Calculations on S2 Sn1 (0001) (#194) (top layer S, then Sn) with r2SCAN+rVV10 yield a surface energy of 0.08 J/m².
Calculations on F4 Te1 (100) (#19) (top layer F, then F (out of TeF), F, Te (out of TeF), F and F) with r2SCAN+rVV10 yield a surface energy of 0.23 J/m².
With r2SCAN+rVV10 with HSE06 band edges, we obtain for O incorporated on the As sublattice in As1 Ba2 Li2 Sb1 (#187) (in the growth that favours it most) a defect formation energy at mid-gap of 1.84 eV.
With r²SCAN, we obtain for a random substitutional alloy of LuAg2Au2 (#87) an average volume per atom of 18.6 Å3/atom.
Calculations on Ga incorporated on the Si sublattice in hexagonal WSi2 (#180) with r2SCAN with HSE06 band edges (remark: Its formation energy is below zero at every Fermi level, so either the crystal takes up this defect in bulk, or a competing phase that would limit it isn't listed) yield a (−1/0) charge transition level above the VBM of 0.00 eV and a (−1/0) charge transition level below the CBM of 0.44 eV.
Calculations on F incorporated on the Te sublattice in ordered Hg0.25Cd0.75Te (#121) with HSE06 yield a (−1/+1) charge transition level above the VBM of 1.04 eV and a (−1/+1) charge transition level below the CBM of 0.11 eV.
Calculations on Au2 La5 (100) (#15) (top layer La, then Au) with r²SCAN yield an outward displacement of the outermost La atoms relative to the slab centre of -0.18 Å.
With r²SCAN, we obtain for a neutral Sr vacancy in Ir1 O6 Sr4 (#167) (site 6a at 0 0 0.25, Sr-rich) a ΔEf of 4.75 eV.